wolframite-type NbScO4 | DFT-PBEsol | average distance from the Sc site to its 8 nearest neighbors 2.374 Å